Computed values

Within r²SCAN+U+rVV10, Na3Li3MnBr8 in R-3m is found to have a mean atoms-in-molecules (AIM) charge on Na of 0.87 e, a mean atoms-in-molecules (AIM) charge on Li of 0.91 e, a mean atoms-in-molecules (AIM) charge on Mn of 1.35 e and a mean atoms-in-molecules (AIM) charge on Br of -0.84 e.
Within r²SCAN+U, Ni<sub>4</sub>Li<sub>3</sub>O<sub>8</sub> in C2/m is found to have a mean atoms-in-molecules (AIM) charge on Li of 0.91 e, a mean atoms-in-molecules (AIM) charge on Ni of 1.47 e and a mean atoms-in-molecules (AIM) charge on O of -1.07 e.
Ga<sub>3</sub>V<sub>2</sub>Ti<sub>4</sub>C<sub>3</sub> in C2/c was studied in DFT (r2SCAN), where its mean atoms-in-molecules (AIM) charge on Ti equals 1.50 e, its mean atoms-in-molecules (AIM) charge on V equals 1.22 e, its mean atoms-in-molecules (AIM) charge on Ga equals -0.86 e and its mean atoms-in-molecules (AIM) charge on C equals -1.96 e.
Zn<sub>11</sub>Ce in I4<sub>1</sub>/amd was studied in DFT (r2SCAN), where its mean atoms-in-molecules (AIM) charge on Ce equals 1.42 e and its mean atoms-in-molecules (AIM) charge on Zn equals -0.13 e.
Ir<sub>4</sub>Ca<sub>3</sub>Ge<sub>4</sub> in Immm was studied in DFT (r2SCAN), where its mean atoms-in-molecules (AIM) charge on Ca equals 1.44 e, its mean atoms-in-molecules (AIM) charge on Ir equals -1.09 e and its mean atoms-in-molecules (AIM) charge on Ge equals 0.01 e.
Within DFT (r2SCAN), Ca2Mg3Au2 in C2/m is found to have a mean atoms-in-molecules (AIM) charge on Ca of 1.35 e, a mean atoms-in-molecules (AIM) charge on Mg of 1.07 e and a mean atoms-in-molecules (AIM) charge on Au of -2.96 e.
Within DFT (r2SCAN), Cu<sub>5</sub>AgS<sub>4</sub> in Pmmn is found to have a mean atoms-in-molecules (AIM) charge on Ag of 0.42 e, a mean atoms-in-molecules (AIM) charge on Cu of 0.54 e and a mean atoms-in-molecules (AIM) charge on S of -0.78 e.
ReZrSi in P-62m was studied in DFT (r2SCAN), where its mean atoms-in-molecules (AIM) charge on Zr equals 1.61 e, its mean atoms-in-molecules (AIM) charge on Re equals -0.93 e and its mean atoms-in-molecules (AIM) charge on Si equals -0.69 e.
C<sub>18</sub>H<sub>9</sub>Cl<sub>2</sub>F<sub>3</sub>N<sub>4</sub>O in P2<sub>1</sub> was studied in r²SCAN+rVV10, where its mean atoms-in-molecules (AIM) charge on C equals 0.35 e, its mean atoms-in-molecules (AIM) charge on H equals 0.15 e, its mean atoms-in-molecules (AIM) charge on O equals -1.20 e, its mean atoms-in-molecules (AIM) charge on N equals -1.03 e, its mean atoms-in-molecules (AIM) charge on Cl equals -0.18 e and its mean atoms-in-molecules (AIM) charge on F equals -0.68 e.
NaMn<sub>6</sub>P<sub>7</sub>O<sub>24</sub> in P2<sub>1</sub>/m was studied in r²SCAN+U, where its mean atoms-in-molecules (AIM) charge on Na equals 0.92 e, its mean atoms-in-molecules (AIM) charge on Mn equals 1.62 e, its mean atoms-in-molecules (AIM) charge on P equals 3.89 e and its mean atoms-in-molecules (AIM) charge on O equals -1.58 e.
Ag<sub>2</sub>Rh<sub>2</sub>La<sub>3</sub>Si<sub>4</sub> in Immm was studied in DFT (r2SCAN), where its mean atoms-in-molecules (AIM) charge on La equals 1.54 e, its mean atoms-in-molecules (AIM) charge on Rh equals -0.96 e, its mean atoms-in-molecules (AIM) charge on Ag equals -0.79 e and its mean atoms-in-molecules (AIM) charge on Si equals -0.28 e.
C<sub>6</sub>H<sub>16</sub>Cu<sub>2</sub>F<sub>4</sub>N<sub>2</sub>O<sub>6</sub>P<sub>2</sub> in P2<sub>1</sub>/c was studied in r²SCAN+rVV10, where its mean atoms-in-molecules (AIM) charge on F equals -0.80 e.